Compound & System & Method & Remark & Result \\
\hline
oxygen vacancy in an O-excess (5.6 nm⁻²) stack of monoclinic HfO2(010) between W(110) electrodes & in monoclinic HfO2, 7.3 Å from the outermost electrode layer at interface 2, site with 3 Hf nearest neighbours, areal density 9.4×10¹³ cm⁻² & LAK & one site in one model; not checked against measurements & formation energy at the metal gate Fermi level, chemical potential from O2 molecules 6.66 eV; O scavenging energy, site to electrode interstitial (negative if favorable) 7.32 eV; energy change on moving this site's O atom to the closer interface (negative if energetically favorable) 2.82 eV \\
Al_Hf in the TaN(001)/m-HfO2(001)/TaN(001) stack & in monoclinic HfO2, 8.8 Å from the outermost electrode layer at interface 2, site with 7 O nearest neighbours, areal density 7.5×10¹³ cm⁻² & LAK & one site in one model; not checked against measurements & formation energy at the electrode's Fermi level, against fcc Al and hcp Hf 1.44 eV \\
an O vacancy in a stack of orthorhombic Hf0.5Zr0.5O2 between TiN(111) electrodes with 5.6 more O per nm² & 4.1 Å from the electrode's outer plane at interface 1, in the orthorhombic Hf0.5Zr0.5O2, at a site bonded to 2 Hf + 2 Zr, 6.3×10¹³ per cm² & LAK & one site in one model; not checked against measurements & formation energy at the metal gate Fermi level, chemical potential from O2 molecules 5.87 eV; O scavenging energy, site to electrode interstitial (negative if favorable) 7.34 eV; reaction energy for O scavenging from this site by an existing N vacancy in the electrode (negative = exothermic) 1.02 eV; energy change on moving this site's O atom to the closer interface (negative if energetically favorable) 1.33 eV \\
a Ti vacancy in a stack of amorphous HfO2 between TiN(001) electrodes with 5.2 more O per nm² & in the electrode's outer plane at interface 1, at a site bonded to 5 N + 1 O, 8.6×10¹³ per cm² & r2SCAN meta-GGA & one site in one model; includes another atom's leaving its site; not checked against measurements & formation energy at the electrode's Fermi level (against hcp Ti) 4.42 eV \\
interstitial nitrogen in an a-Al2O3 stack contacted on both sides by TiN(001) electrodes & 1.7 Å from the terminating plane of the electrode at interface 1, density per area 8.6×10¹³ cm⁻² & r2SCAN meta-GGA & one site in one model; includes a wider rearrangement of the stack; not checked against measurements & formation energy at the metal gate Fermi level, chemical potential from N2 molecules 0.73 eV \\
Si-for-Al substitution in the TaN(001)/a-Al2O3/TaN(001) stack (excess O: 4.8 nm⁻²) & 2.9 Å from the electrode surface plane at interface 1, coordinated by 4 O, 8.0×10¹³ cm⁻² & r2SCAN meta-GGA & one site in one model; includes a wider rearrangement of the stack; not checked against measurements & formation energy at the electrode's Fermi level (against Si and fcc Al) 1.54 eV \\
V_O defect in a stack of a-ZrO2 sandwiched between TiN(001) electrodes, with added O at an areal density of 5.2 nm⁻² & in a-ZrO2, 7.8 Å from the outermost atomic plane of the electrode at interface 1, coordinated by 3 Zr, 8.6×10¹³ cm⁻² & r2SCAN meta-GGA & one site in one model; the defect moves or rebonds away from this site; includes another atom's leaving its site; includes a wider rearrangement of the stack; a lone defect's would differ; not checked against measurements & formation energy at the metal gate Fermi level, chemical potential from O2 molecules 2.74 eV; energy change for transferring the O from this site into the electrode in place of an inner N, which shifts towards or into the interface (negative when favourable) 2.55 eV; reaction energy for O scavenging from this site by an existing N vacancy in the electrode (negative = exothermic) -2.00 eV; energy change on moving this site's O atom to the closer interface (negative if energetically favorable) 1.60 eV \\
H on O's site in a stack of amorphous SiO2 between Mo(110) electrodes with 1.8 more O per nm² & 9.2 Å from the electrode's outer plane at interface 1, in the amorphous SiO2, at a site bonded to 2 Si, 8.9×10¹³ per cm² & LAK & one site in one model; includes a wider rearrangement of the stack; not checked against measurements & E_f(E_F,electrode) relative to molecular H2 and molecular O2 6.24 eV \\